First-principles data

When a Ga atom (bonded to 4 O; 3.73 Å from the defect) at an O vacancy (charge +2; the missing O was bonded to 3 Ga; nearest metals Ga at 1.7 Å, Ga at 2.1 Å, Ga at 2.2 Å, Ga at 2.4 Å and Ga at 3.2 Å) in amorphous In-Ga-O with In:Ga = 1:5 is calculated with LAK on r²SCAN geometries (remark: such values missed their lab check; a learned potential made the glass), the ⁷¹Ga quadrupole coupling C_Q (eQV_zz/h) is -12.0 MHz.

When a Ga atom (bonded to 4 O; 3.92 Å from the defect) at interstitial H (charge +1; as a hydroxyl; nearest metals Ga at 2.3 Å, Ga at 2.4 Å, Ga at 2.5 Å, Ga at 2.7 Å and Ga at 3.1 Å) in Ga$_{2}$O$_{3}$ (amorphous) is calculated with LAK on r²SCAN geometries (remark: such values missed their lab check; a learned potential made the glass), the ⁷¹Ga quadrupole coupling C_Q (eQV_zz/h) is 20.0 MHz.

When a Ga atom (bonded to 5 O at 1.83 to 2.15 Å) in amorphous 1:1:4 indium-gallium-zinc oxide (defect-free, quenched sample 3) is calculated with LAK on r²SCAN geometries (remark: such values missed their lab check; a learned potential made the glass), the ⁷¹Ga quadrupole coupling C_Q (eQV_zz/h) is 26.2 MHz.

When a Ga atom (neighbours O at 1.84, 1.85 and 1.87 Å; H at 1.56 Å; nearest metal Ga at 2.96 Å; 1.56 Å from the defect) at an O vacancy holding two H (charge 0; as two H on metals; the missing O was bonded to 4 Ga; nearest metals Ga at 1.6 Å, Ga at 2.1 Å, Ga at 2.3 Å, Ga at 2.3 Å and Ga at 3.2 Å) in amorphous In-Ga-O with In:Ga = 1:2 is calculated with LAK on r²SCAN geometries (remark: such values missed their lab check; a learned potential made the glass), the ⁷¹Ga quadrupole coupling C_Q (eQV_zz/h) is -16.1 MHz and the η$_{Q}$ is 0.45.

We ran LAK on r²SCAN geometries on a Ga atom (bonded to 4 O; 3.66 Å from the defect) at an O vacancy (charge 0; the missing O was bonded to 2 In and 1 Ga; nearest metals Ga at 1.2 Å, In at 1.8 Å, In at 2.6 Å, Ga at 3.3 Å and Zn at 3.6 Å) in InGaZnO$_{4}$ in a low-density amorphous state at 5.53 g/cm³ (remark: such values missed their lab check; a learned potential made the glass) and found that its ⁷¹Ga quadrupole coupling C_Q (eQV_zz/h) is 24.6 MHz.

When a Ga atom (bonded to 5 O; 3.98 Å from the defect) at an O vacancy (charge +2; the missing O was bonded to 3 Ga; nearest metals Ga at 2.0 Å, Ga at 2.1 Å, Ga at 2.2 Å, Zn at 2.7 Å and Zn at 3.1 Å) in amorphous In-Ga-Zn oxide (In:Ga:Zn = 1:2:1) is calculated with LAK on r²SCAN geometries (remark: such values missed their lab check; a learned potential made the glass; the sign means little, as η is near 1), the ⁷¹Ga quadrupole coupling C_Q (eQV_zz/h) is 19.3 MHz.

When a Ga atom (bonded to 4 O; 3.45 Å from the defect) at an O vacancy holding one H (charge +1; as H on metal; the missing O was bonded to 3 Ga; nearest metals Ga at 1.7 Å, Ga at 2.0 Å, Ga at 2.2 Å, Ga at 3.5 Å and Ga at 3.5 Å) in amorphous 1:3:2 indium-gallium-zinc oxide is calculated with LAK on r²SCAN geometries (remark: such values missed their lab check; a learned potential made the glass), the ⁷¹Ga quadrupole coupling C_Q (eQV_zz/h) is -7.6 MHz.

We ran r2SCAN on a Ga atom (bonded to 4 O; 2.76 Å from the defect) at an O vacancy holding one H (charge -1; as H on metal; the missing O was bonded to 2 Ga and 1 Zn; nearest metals Ga at 1.8 Å, Zn at 2.0 Å, Ga at 2.4 Å, Zn at 2.5 Å and Zn at 3.1 Å) in amorphous 1:3:6 indium-gallium-zinc oxide (remark: such values missed their lab check; a learned potential made the glass; it may ionize in a larger cell; metals trap two of the electrons, and in HSE06 such forms are almost never as stable as charge +1) and found that its ⁷¹Ga quadrupole coupling C_Q (eQV_zz/h) is -15.5 MHz and its η$_{Q}$ is 0.83.

When a Ga atom (bonded to 5 O; 3.85 Å from the defect) at an O vacancy holding two H (charge +2; as one H on metal and a hydroxyl; the missing O was bonded to 2 Ga and 2 Zn; nearest metals Ga at 1.8 Å, Zn at 2.6 Å, Zn at 2.9 Å, Ga at 3.0 Å and Zn at 3.1 Å) in amorphous Ga-Zn-O with Ga:Zn = 1:1 is calculated with r2SCAN (remark: such values missed their lab check; a learned potential made the glass; the sign means little, as η is near 1), the ⁷¹Ga quadrupole coupling C_Q (eQV_zz/h) is 9.4 MHz and the η$_{Q}$ is 0.99.

We ran LAK on r²SCAN geometries on a Ga atom (bonded to 4 O; 3.76 Å from the defect) at interstitial H (charge -1; as H on metal; nearest metals Ga at 1.6 Å, In at 2.2 Å, Ga at 3.0 Å, Zn at 3.0 Å and Ga at 3.3 Å) in amorphous 2:3:1 indium-gallium-zinc oxide (remark: such values missed their lab check; a learned potential made the glass; usually not the lowest form at this charge; includes a lasting rearrangement of the glass) and found that its ⁷¹Ga quadrupole coupling C_Q (eQV_zz/h) is -12.4 MHz.

When a Ga atom (bonded to 5 O at 1.93 to 2.00 Å) in amorphous In-Ga oxide (In:Ga = 2:1) (defect-free, quenched sample 2) is calculated with HSE06 on r²SCAN geometries (remark: such values missed their lab check; a learned potential made the glass), the ⁷¹Ga quadrupole coupling C_Q (eQV_zz/h) is 15.8 MHz.

When a Ga atom (bonded to 5 O at 1.88 to 2.01 Å) in amorphous 2:1:1 indium-gallium-zinc oxide (defect-free, quenched sample 7) is calculated with r²SCAN with semicore states (remark: such values missed their lab check; a learned potential made the glass; the sign means little, as η is near 1), the ⁷¹Ga quadrupole coupling C_Q (eQV_zz/h) is -9.7 MHz.

We ran HSE06 on r²SCAN geometries on a Ga atom (bonded to 4 O; 3.71 Å from the defect) at interstitial H (charge -1; as a hydroxyl; nearest metals Ga at 2.6 Å, In at 2.7 Å, In at 2.8 Å, In at 2.9 Å and Zn at 2.9 Å) in amorphous 1:4:1 indium-gallium-zinc oxide (remark: such values missed their lab check; a learned potential made the glass; metals trap two of the electrons, and in HSE06 such forms are almost never as stable as charge +1; includes a lasting rearrangement of the glass) and found that its ⁷¹Ga quadrupole coupling C_Q (eQV_zz/h) is -18.2 MHz.

We ran HSE06 on r²SCAN geometries on a Ga atom (bonded to 4 O at 1.82 to 1.84 Å) in amorphous 1:1:2 indium-gallium-zinc oxide (defect-free, quenched sample 5) (remark: such values missed their lab check; a learned potential made the glass) and found that its ⁷¹Ga quadrupole coupling C_Q (eQV_zz/h) is -7.5 MHz.

When a Ga atom (neighbours O at 1.93, 1.94, 1.98 and 1.98 Å; H at 1.74 Å; nearest metal In at 3.12 Å; 1.58 Å from the defect) at an O vacancy holding one H (charge +1; as H on metal; the missing O was bonded to 2 In and 1 Ga; nearest metals Ga at 1.6 Å, In at 2.2 Å, In at 2.6 Å, In at 3.2 Å and In at 3.6 Å) in amorphous In-Ga-Zn oxide (In:Ga:Zn = 3:1:1) is calculated with LAK on r²SCAN geometries (remark: such values missed their lab check; a learned potential made the glass), the ⁷¹Ga quadrupole coupling C_Q (eQV_zz/h) is 12.9 MHz and the η$_{Q}$ is 0.40.

When a Ga atom (bonded to 4 O at 1.80 to 1.89 Å) in amorphous In-Ga-Zn oxide (In:Ga:Zn = 4:1:1) (defect-free, quenched sample 1) is calculated with r²SCAN with semicore states (remark: such values missed their lab check; a learned potential made the glass), the ⁷¹Ga quadrupole coupling C_Q (eQV_zz/h) is 21.8 MHz.